Simulation summary

[rSCAN] monoclinic InGa2P2Sb (Cm): computed energy band gap = 0.00 eV
[DFT (PBEsol)] orthorhombic Cr3ReFe2Al2 (Fmmm): computed energy band gap = 0.00 eV
[HSE06 hybrid DFT] AgInTe2O8 (C2/m): computed energy band gap = 1.95 eV
[MS-PBEl] LaRu2Sb2 (I4/mmm): computed energy band gap = 0.00 eV